Computed values

With r2SCAN on r2SCAN+rVV10 geometries, we obtain for a surface Zr atom (bonded to 6 O, and to O of the adsorbate; 1.4 Å below the adsorbate-free surface's top heavy atom) beside reacted SiMe3(OMe) (split into C3H9Si (on O) and CH3O (on Zr)) on clean monoclinic ZrO$_{2}$(-111) slab (θ = 0.75 nm⁻²) (remark: other products may be lower) a Zr Bader charge (ground state) of 2.65 e and a final-state Bader charge of Zr, including the core-hole charge of 2.69 e.